CH adsorbed on Al-terminated D023-ZrAl3(110)
functional: rev-vdW-DF2
shortest C–Al bond length between adsorbate and surface: 1.89 Å
shortest C–Zr bond length between adsorbate and surface: 2.65 Å
adsorbate C–H bond length: 1.11 Å

CH2CCH2 adsorbed on Al-terminated NiAl(100)
functional: rev-vdW-DF2
shortest C–Al bond length between adsorbate and surface: 2.03 Å
adsorbate C–H bond length: 1.10 Å
carbon–carbon bond length in the adsorbate: 1.43 Å

CHNH adsorbed on Al/Cu-terminated θ-CuAl2(101)
functional: rev-vdW-DF2
shortest C–Al bond length between adsorbate and surface: 2.01 Å
shortest C–Cu bond length between adsorbate and surface: 2.15 Å
shortest N–Al bond length between adsorbate and surface: 1.91 Å
shortest N–Cu bond length between adsorbate and surface: 2.33 Å
adsorbate C–H bond length: 1.10 Å
adsorbate C–N bond length: 1.37 Å

Ni(CH3CH(CH2)CH3)(tmeda)Cl adsorbed on Al-terminated Ni2Al3(10-11), tmeda: tetramethylethylenediamine
functional: rev-vdW-DF2
remark: some starts fell apart, so it may be short-lived
shortest C–Al bond length between adsorbate and surface: 2.08 Å
shortest Cl–Al bond length between adsorbate and surface: 2.29 Å
adsorbate Ni–C bond length: 2.19 Å
adsorbate Ni–H bond length: 1.82 Å
adsorbate C–H bond length: 1.14 Å
longest carbon-carbon bond length in the adsorbate: 1.54 Å